Calculated properties

- Ni28Si42O in P1, spin-paired calculation: r²SCAN mean atomic volume 12.8 Å^3/atom
- HfBa4O6 in R-3c, antimony atom occupying a hafnium lattice site: the study of a defect (r2SCAN, against HSE06's band edges) defect formation energy (DFE) with EF at the center of the band gap, under defect-favoring growth conditions -0.79 eV
- Zn2SiO4 in I-42d: G0W0 from r2SCAN computed Eg^G₀W₀ 5.68 eV; vs observed: Zn2SiO4 (willemite, R-3): band gap 5.4 eV
- Co4CaCsP4 in P4/mmm: PBEsol K0 73 GPa
- Nb5TiC6 in C2/m, Hf as a dilute alloying solute: r²SCAN enthalpy of dissolution per Hf atom -2.15 eV, E_sol(Hf) at the solubility limit 0.08 eV, change in supercell volume due to one Hf atom 2.2 Å3
- Au12Cu6Li in R-3, (0001) facet: r²SCAN specific surface energy 1.01 J m-2
- SnBa2Te3 in Pnma, (010) facet: r2SCAN+rVV10 (remark: perhaps lowered by a distortion) specific surface energy 0.34 J m-2
- Au2Se3O10 in Cmc21: r2SCAN with spin-orbit coupling spin splitting at the top of the valence band with the r2SCAN meta-GGA 9 meV, r2SCAN k-linear spin-splitting coefficient at the VBM 0.11 eV Å, Rashba contribution to the spin texture at the valence band edge (r2SCAN) 70 %, r²SCAN VB-edge uniaxial spin fraction 96 %, overall proportion of VBM spin polarization along one axis from r2SCAN 96 %
- Mn2NiN2 in I4/mmm: r²SCAN ΔEf -0.47 eV/atom
- InAu2Pr in Fm-3m: PBEsol K0 97 GPa
- sulvanite-type TaCu3S4: r²SCAN magnetic moment 0.00 μB/atom
- In4Pt4Dy in P63/mmc, (0001) facet: RPBE RPBE-calculated carbon adsorption energy ΔE_C* 4.174 eV, DFT-RPBE CH3 adsorption energy 0.76 eV, RPBE adsorption energy of C relative to that of CH3 3.41 eV
- PtGd in Pnma, (210) facet: r2SCAN+rVV10 electron work function 3.41 eV
- TiSc3O6 in P21/m: r²SCAN computed minimum direct energy gap 1.38 eV
- Ti3N2 in R-3c, interstitial oxygen: r²SCAN ΔM_tot of the cell on adding one O atom 0.00 μ_B
- ZnBeSi2P4 in I-4: QSGW with the vertex Eg (QSGW with vertex corrections) 2.28 eV, smallest direct gap in vertex-corrected quasiparticle self-consistent GW 2.28 eV
- Sc4Pd3Cu in P4/mmm, neutral Sc vacancy, Sc-rich: r²SCAN defect formation energy 2.13 eV
- MgSnTeO6 in P-31c, (0001) surface: r²SCAN specific surface energy 0.72 J m-2
- Hf3SiN in Cmcm: r²SCAN magnetic moment 0.00 μB/atom
- BeCu2GeTe4 in I-4: HSE06 computed minimum direct energy gap 1.11 eV, computed band gap in the presence of spin-orbit coupling 0.59 eV, crystal density 5.80 g/cm3, decomposition energy (negative if stable) -8 meV/atom
- Ir2BaO6 in P-31m: r²SCAN magnetic moment 0.00 μB/atom
- Zr4C3N in R-3m, (01-18) facet: r2SCAN+rVV10 electron work function 3.35 eV
- Zr8H in P3m1, spin-paired calculation: r²SCAN ΔEf -0.05 eV/atom
- Cd2SiTe4 in I-42m: r²SCAN shear modulus 12 GPa, tensile modulus 32 GPa